DFT results

| formula | system | theory | remark | first transition-state free energy with respect to infinitely separated reactants (silicon–oxygen bond formation and hydrogen transfer, 25 °C) [kJ mol⁻¹] |
|---|---|---|---|---|
| aqueous-phase H2O2/NH3 oxidation of the Si–Si bond in a SiH(SiH3)F-SiH3 cluster representing silicon | 3 further explicit waters, etchant at 1 mol/L, its parts already together, multistep oxidation | r2SCAN-D4/SMD//B3LYP-D4 | this method missed its lab check; no saddle was found, so a constrained structure stands in for it | 34.4 |